Calculations on the vacancy–O complex (V_N–O_N) in GaN (charge +1, spin 1/2, about Cs symmetry, nucleus: O with 4 Ga at 1.97 to 2.10 Å, part of the defect, 2.1 Å from the atom with the most spin) with DFT-HSE06 yield an isotropic part of the ¹⁷O hyperfine tensor of -108 MHz, a ¹⁷O anisotropic HFCC A_aniso (A∥ = A_iso + 2A_aniso) of -8.70 MHz, an oxygen-17 quadrupole coupling constant (QCC) of 1.27 MHz, a ηQ of 0.03, a spin density integrated over the atom's Voronoi cell of 0.071 electrons and a Ns↑ − Ns↓ in the atom's PAW sphere of 0.012 electrons.
With RPBE, we obtain for diffusive transport of platinum in the bulk of ruthenium (remark: the same calculation in r2SCAN missed its lab check) a substitutional Pt energy relative to the most stable Pt site there of 0.00 eV and an energy of the Pt–vacancy pair on the Ru lattice sites above the Pt ground-state configuration there of 2.45 eV.
With DFT-r2SCAN, we obtain for an O atom (bonded to 2 Ga and 1 Zn; 3.04 Å from the defect) at an O vacancy holding one H (charge +1; as H on metal; the missing O was bonded to 2 Ga and 1 Zn; nearest metals Ga at 1.8 Å, Zn at 2.1 Å, Ga at 2.7 Å, Ga at 3.6 Å and Ga at 3.6 Å) in amorphous Ga-Zn mixed oxide with a molar Ga-to-Zn ratio of 2:1 (remark: not checked against measurements; a learned potential made the glass; without the cell's charged background, about 0.2 eV higher per unit of positive charge; with the core hole its sign may differ) an initial-state ΔBE(O 1s) vs. the O mean in the defect-free film of 0.29 eV and an initial-state O 1s core-level shift (CLS) from the same atom's binding energy in the pristine structure of 0.17 eV.
Calculations on the H–F complex (H_i–F_O) in rhombohedral LaAlO3 (charge 0, C1 symmetry, local vibrational mode: the highest of 3) with RPBE at r²SCAN's lattice yield a harmonic wavenumber for a supercell of 80 lattice sites with single-k-point sampling of 1500 cm-1.
Calculations on the band of the scissor of CH2 bonded to two C (2 modes per cell) at the reacting site after the step Ru(EtCp)2 → C14H17Ru* + H* (Ru(EtCp)2 dissociates at a C-H bond of an ethyl's CH3) on Ir(111) (clean) (1.0 nm² surface cell) with rev-vdW-DF2 (remark: not checked against measurements; the product may have lower forms) yield an absolute IR intensity A per cell (E-field perpendicular to the surface) of 1.4 km/mol.
Calculations on P-for-Si substitutional defect at the coincidence heterointerface between C54 TiSi2(001) and Ti-terminated TiN(111) (one solute in every 1.38 nm², 7:19 surface cells coincident, 4.2° twist, TiN lattice strained by -3.1% and -3.6%, axes ordered from a (shortest) to c (longest)) with DFT-r2SCAN (remark: this method missed its lab check; an idealized interface, with no sites tried inside the TiN; may not be fully relaxed; the host has moments that may be an artifact; the interface was relaxed in a higher electronic state; the conductor would break within itself first) yield a solute-induced change in the work of separation per solute atom in the Rice-Wang model, solute on the TiN side after fracture (negative = embrittling) of -0.52 eV and an areal change in work of separation caused by the solute (negative if embrittling), solute on the TiN fracture surface of -0.06 J m⁻².
Calculations on an H on metal at an O vacancy holding two H (charge 0) in amorphous Ga-Zn mixed oxide with a molar Ga-to-Zn ratio of 5:1 with DFT-r2SCAN (remark: such values missed their lab check, which had only other elements; a learned potential made the glass; some sites include a lasting rearrangement of the glass) yield a mean abs(C_Q) for ²H over 16 sites of 0.075 MHz, a lower end of the range of ²H C_Q magnitudes at 16 sites of 0.036 MHz, a ²H quadrupole coupling e²qQ/h (C_Q), largest magnitude among 16 sites of 0.102 MHz, a 1σ spread in the magnitude of C_Q(²H) across 16 sites of 0.018 MHz, a ⟨abs(C_Q)⟩ of ²H over 3 sites bonded to 1 Ga of 0.075 MHz and a ⟨abs(C_Q)⟩ of ²H over 9 sites bonded to 2 Ga of 0.074 MHz.
Calculations on the reaction Cu(hfac)(cod)* → Cu(hfac)* + cod* on Al-terminated θ-CuAl2(001) precovered with 21.9 Cu per nm² (1.83 nm² cell, cod: 1,5-cyclooctadiene, hfac: hexafluoroacetylacetonate) with RPBE//rev-vdW-DF2 (remark: the barrier may be far too high, as the path may not begin at the reactant's lowest pose; counts from the reactant's rearranged layer; the top may be too high, as its layer is in a higher form than the reactant's; the layer is metastable; only an estimate, as no saddle converged; it binds differently on the clean surface) yield a transition-state destabilisation relative to the clean surface, both energies referenced to the gas (positive = less stable) of 0.85 eV.